DFT results

Crystal & Space group & System & Method & Remark & ¹⁸³W hyperfine tensor principal value of smallest magnitude [MHz] & Tungsten-183 principal hyperfine parameter (middle by magnitude) [MHz] & Largest-magnitude principal value of the ¹⁸³W hyperfine tensor [MHz] \\
\hline
zinc-blende GaAs & F$\bar{4}$3m & W replacing Ga (W$_{\mathrm{Ga}}$), charge 0, spin 1/2, about D2d symmetry, nucleus: W with 4 As at 2.45 Å, part of the defect and with the most spin & HSE06 hybrid DFT & transition-metal guests' couplings missed their lab check; the ground state is unsure; much of the isotropic part may be the PAW potential's error; the PAW potential made test molecules' isotropic parts too large; the orbital term is left out, and may be large; the isotropic part lacks core polarization; in a test radical the isotropic part was over 25% off the all-electron value & -9.67 & -72.2 & -72.2 \\